Computed values

With r2SCAN meta-GGA, we obtain for an O atom (bonded to 2 In and 1 Zn; 2.95 Å from the defect) at interstitial H (charge +1; as a hydroxyl; nearest metals Ga at 2.4 Å, Zn at 2.6 Å, Ga at 3.2 Å, In at 3.2 Å and Ga at 3.4 Å) in InGaZnO4 (amorphous, low density, 4.75 g/cm³) (remark: not checked against measurements; a learned potential made the glass; includes a lasting rearrangement of the glass; without the cell's charged background, about 0.2 eV higher per unit of positive charge; with the core hole its sign may differ) an initial-state O 1s binding-energy shift (relative to its element's mean in the defect-free film) of -0.47 eV and an initial-state O 1s binding-energy shift (relative to the same atom without the defect) of 0.10 eV.